First-principles data

Calculations on Cu/Co(0001) (single adatom, 3% biaxial compression) with RPBE yield an adatom–Co bond length (shortest) at the most stable site of 2.43 angstrom, a vertical distance above the outermost atom of the clean surface, at the minimum-energy site of 1.98 angstrom, a Bader partial charge at the energetically preferred site of 0.04 e, an absolute value of the Hirshfeld-projected spin moment on the adatom, most stable site of 0.09 Bohr magnetons and a hcp−fcc hollow-site energy difference of -0.013 eV.